r²SCAN predicts that Ba2Au4Zn3Sn (P-4m2) has an ε2^inter(0.5 eV) of 79, an ε2^inter(0.75 eV) of 57, an ε2^inter(1 eV) of 46, an ε2^inter(1.25 eV) of 31, an ε2^inter(1.5 eV) of 24 and an ε2^inter(2 eV) of 21.
r²SCAN predicts that MgZr2N (R3m) has an ε2^inter(0.5 eV) of 21, an ε2^inter(0.75 eV) of 24, an ε2^inter(1 eV) of 22, an ε2^inter(1.25 eV) of 24, an ε2^inter(1.5 eV) of 23 and an ε2^inter(2 eV) of 15.
r²SCAN predicts that NiInSn3 (C2/m) has an ε2^inter(0.5 eV) of 103, an ε2^inter(0.75 eV) of 85, an ε2^inter(1 eV) of 79, an ε2^inter(1.25 eV) of 80, an ε2^inter(1.5 eV) of 62 and an ε2^inter(2 eV) of 35.
r²SCAN predicts that ordered TiRhCuIn0.5Al0.5 (P-4m2) has an ε2^inter(0.5 eV) of 34, an ε2^inter(0.75 eV) of 12, an ε2^inter(1 eV) of 25, an ε2^inter(1.25 eV) of 28, an ε2^inter(1.5 eV) of 31 and an ε2^inter(2 eV) of 20.
r²SCAN predicts that Cu3AsSeS3 (Cm) has an ε2^inter(3 eV) of 9.6 and an ε2^inter(5 eV) of 5.7.
r²SCAN predicts that Th4AmO10 (I4/mmm) has an ε2^inter(3 eV) of 0.37 and an ε2^inter(5 eV) of 1.6.
r²SCAN+rVV10 predicts that YScAsTe (R3m) has an ε2^inter(0.5 eV) of 0.00, an ε2^inter(0.75 eV) of 0.03, an ε2^inter(1 eV) of 2.7, an ε2^inter(1.25 eV) of 9.0, an ε2^inter(1.5 eV) of 13 and an ε2^inter(2 eV) of 8.9.
r²SCAN gives SrZn5 (P6/mmm) an ε2^inter(3 eV) of 12 and an ε2^inter(5 eV) of 4.7.
r²SCAN predicts that Ba2Pd2Sn (Immm) has an ε2^inter(0.5 eV) of 35, an ε2^inter(0.75 eV) of 33, an ε2^inter(1 eV) of 24, an ε2^inter(1.25 eV) of 19, an ε2^inter(1.5 eV) of 11 and an ε2^inter(2 eV) of 12.
r²SCAN predicts that SrLaAuZn (P4mm) has an ε2^inter(0.5 eV) of 91, an ε2^inter(0.75 eV) of 53, an ε2^inter(1 eV) of 32, an ε2^inter(1.25 eV) of 25, an ε2^inter(1.5 eV) of 17 and an ε2^inter(2 eV) of 12.
r²SCAN gives Au3Al (Pmmn) an ε2^inter(3 eV) of 12 and an ε2^inter(5 eV) of 4.4.
r²SCAN gives Ba2AuZnSn2 (P-6m2) an ε2^inter(3 eV) of 9.2 and an ε2^inter(5 eV) of 7.1.
r²SCAN predicts that LaPdAu4 (F-43m) has an ε2^inter(0.5 eV) of 53, an ε2^inter(0.75 eV) of 37, an ε2^inter(1 eV) of 30, an ε2^inter(1.25 eV) of 27, an ε2^inter(1.5 eV) of 24 and an ε2^inter(2 eV) of 16.
r²SCAN gives MoInSn (Fddd) an ε2^inter(0.5 eV) of 44, an ε2^inter(0.75 eV) of 29, an ε2^inter(1 eV) of 24, an ε2^inter(1.25 eV) of 23, an ε2^inter(1.5 eV) of 22 and an ε2^inter(2 eV) of 18.
r²SCAN gives La2CuAu (Pmc21) an ε2^inter(3 eV) of 7.0 and an ε2^inter(5 eV) of 5.5.
r²SCAN gives Mg6Ag2Ga (Immm) an ε2^inter(0.5 eV) of 145, an ε2^inter(0.75 eV) of 97, an ε2^inter(1 eV) of 73, an ε2^inter(1.25 eV) of 48, an ε2^inter(1.5 eV) of 35 and an ε2^inter(2 eV) of 16.
r²SCAN predicts that hexagonal Mo5Si3 has an ε2^inter(0.5 eV) of 119, an ε2^inter(0.75 eV) of 68, an ε2^inter(1 eV) of 42, an ε2^inter(1.25 eV) of 30, an ε2^inter(1.5 eV) of 21 and an ε2^inter(2 eV) of 21.
r²SCAN+rVV10 gives PaSe5 (Cmcm) an ε2^inter(3 eV) of 7.6 and an ε2^inter(5 eV) of 5.0.
r²SCAN gives La2Pd5Ga4 (Fmmm) an ε2^inter(0.5 eV) of 80, an ε2^inter(0.75 eV) of 68, an ε2^inter(1 eV) of 39, an ε2^inter(1.25 eV) of 20, an ε2^inter(1.5 eV) of 18 and an ε2^inter(2 eV) of 13.
r²SCAN gives beta-USi2 (P6/mmm) an ε2^inter(3 eV) of 15 and an ε2^inter(5 eV) of 14.
r²SCAN predicts that Sc3Ir2Ag (P4/mmm) has an ε2^inter(0.5 eV) of 63, an ε2^inter(0.75 eV) of 43, an ε2^inter(1 eV) of 47, an ε2^inter(1.25 eV) of 37, an ε2^inter(1.5 eV) of 21 and an ε2^inter(2 eV) of 11.
r²SCAN+rVV10 predicts that B1 LaBi has an ε2^inter(3 eV) of 12 and an ε2^inter(5 eV) of 10.
r²SCAN predicts that LaRuIn4 (Pmma) has an ε2^inter(3 eV) of 17 and an ε2^inter(5 eV) of 9.5.
r²SCAN gives Ca5Ir2Zn5 (C2/m) an ε2^inter(0.5 eV) of 83, an ε2^inter(0.75 eV) of 48, an ε2^inter(1 eV) of 30, an ε2^inter(1.25 eV) of 20, an ε2^inter(1.5 eV) of 15 and an ε2^inter(2 eV) of 11.